Computed values

AlGaCu2Pd2Zr2 in P-4m2
functional: DFT (PBEsol)
bulk modulus B: 154 GPa

SiSO in I212121
functional: vdW-DF3-opt2
bulk modulus B: 35 GPa

TaNb2TiC4 in P4/mmm
functional: MACE-MPA-0 (machine-learned potential)
bulk modulus B: 326 GPa

CaMg4Pd2 in P42/mnm
functional: DFT (PBEsol)
bulk modulus B: 56 GPa

CoIr2Ru in P4/mmm
functional: r2SCAN meta-GGA
remark: doubtful
bulk modulus B: 309 GPa

InO in I4/mmm
functional: SG4
bulk modulus B: 91 GPa

Ni5Ir in C2/m
functional: MACE-MPA-0 (machine-learned potential)
bulk modulus B: 235 GPa

Ag4CoIr3Te8 in R-3m
functional: DFT (PBEsol)
bulk modulus B: 73 GPa

Li3K2Br5 in C2/m
functional: MACE-MPA-0 (machine-learned potential)
bulk modulus B: 15 GPa

Al4Sc3Y in Im-3m
functional: r2SCAN meta-GGA
bulk modulus B: 75 GPa

Cr2Ti3N5 in Immm
functional: PET-OMat-S (machine-learned potential)
bulk modulus B: 236 GPa

BrCl in Cmcm
functional: rev-vdW-DF2
bulk modulus B: 12 GPa

ZrNbMo in Imma
functional: DFT (PBEsol)
bulk modulus B: 175 GPa

Zn2Ni4Y2La in C2/m
functional: DFT (PBEsol)
bulk modulus B: 98 GPa

Na3LuAs2 in C2/m
functional: PET-OMAD-S (machine-learned potential)
bulk modulus B: 40 GPa

Au in Fm-3m
functional: DFT (PBEsol)
bulk modulus B: 174 GPa
measured: bulk modulus 173.2 GPa (fcc, 293 K)

SnGeSb4Te8 in Pm
functional: SevenNet-l3i5+D3(BJ) (machine-learned potential)
bulk modulus B: 46 GPa

ZnAu3Y3Mg2 in Amm2
functional: PET-OMat-S (machine-learned potential)
bulk modulus B: 70 GPa

HgScCsF6 in P312
functional: DFT (PBEsol)
bulk modulus B: 26 GPa

Pt6Hf4CdMg3 in Pm
functional: PET-MAD-S 1.6 (machine-learned potential)
bulk modulus B: 128 GPa

Hg2CdSSe2 in Cmc21
functional: Stillinger-Weber (force field)
bulk modulus B: 56 GPa

Zn2CuTa in P4mm
functional: PET-OMat-S (machine-learned potential)
bulk modulus B: 120 GPa

RuCs4O4 in C2/m
functional: MACE-MPA-0 (machine-learned potential)
bulk modulus B: 24 GPa

ZnNiPtTi in I-4m2
functional: SevenNet-0 (machine-learned potential)
remark: doubtful: it relaxed to a cell whose proportions differ from the given one's by over 8%
bulk modulus B: 161 GPa